We ran r²SCAN on SnCs2Cl4I2 (I4/mmm, tetragonal) and found that its mean electron mass is 0.45 electron masses.
We ran DFT-LDA on SrRa3Te4 (Cmmm, orthorhombic) (remark: doubtful) and found that its mean electron mass is 0.36 electron masses.
When Al2SrGe2O8 (P-3, trigonal) is calculated with PBEsol+D3, the mean electron mass is 0.44 electron masses.
We ran r²SCAN on Pb2AcNaSe2S2 (Imm2, orthorhombic) and found that its mean electron mass is 0.18 electron masses.
When Na3InI3Cl3 (P1) is calculated with GGA-PBEsol, the mean electron mass is 0.55 electron masses.
We ran r²SCAN on Cd6TeS4Se (Cm, monoclinic) and found that its mean electron mass is 0.13 electron masses.
When AlIrF6 (R-3, rhombohedral) is calculated with HSE, the mean electron mass is 2.28 electron masses.
We ran HSE on Li4MgP2 (P4_2/mnm, tetragonal) and found that its mean electron mass is 0.36 electron masses.
We ran r²SCAN on HgCd2Mg3Se6 (P3m1, trigonal) and found that its mean electron mass is 0.14 electron masses.
When InTlCl3 (R3, rhombohedral) is calculated with v2-sregTM, the mean electron mass is 0.52 electron masses.
We ran r²SCAN+SOC on Al2B4As3Sb3 (P3m1, trigonal) and found that its mean electron mass is 0.17 electron masses.
We ran TASK on FrKF2 (R-3m) and found that its mean electron mass is 0.44 electron masses.
We ran GGA-PBEsol on AlRbTe2 (C2/c, monoclinic) and found that its mean electron mass is 0.76 electron masses.
We ran WC on Cs3ClBr2 (P-3m1) and found that its mean electron mass is 0.39 electron masses.
When InLuKCsCl6 (R3, rhombohedral) is calculated with r²SCAN+D3(BJ), the mean electron mass is 0.96 electron masses.
We ran DFT-LDA on Mg3HgO4 (C2/m) and found that its mean electron mass is 0.24 electron masses.
When BiSc3Se4Cl4 (Cm, monoclinic) is calculated with r²SCAN+D3(BJ)-ATM, the mean electron mass is 0.97 electron masses.
When MgCa4Te4S (Immm, orthorhombic) is calculated with GGA-PBEsol (remark: doubtful), the mean electron mass is 0.38 electron masses.
When ZnLiAs (P6_3/mmc, hexagonal) is calculated with GGA-PBEsol, the mean electron mass is 0.09 electron masses.
When VGe2I6 (C2/m, monoclinic) is calculated with r²SCAN+rVV10, the mean electron mass is 0.41 electron masses.
We ran rev-vdW-DF2 on ScK2RbBr6 (R3, rhombohedral) (remark: doubtful) and found that its mean electron mass is 4.39 electron masses.
We ran HSE on CdMg2TeO6 (R3, rhombohedral) and found that its mean electron mass is 0.35 electron masses.
When Y2TeH4 (R-3m, rhombohedral) is calculated with r²SCAN+D3(BJ) (remark: doubtful), the mean electron mass is 1.14 electron masses.
We ran r²SCAN+D3(BJ)-ATM on Rb4CsI4Cl (Immm, orthorhombic) and found that its mean electron mass is 0.37 electron masses.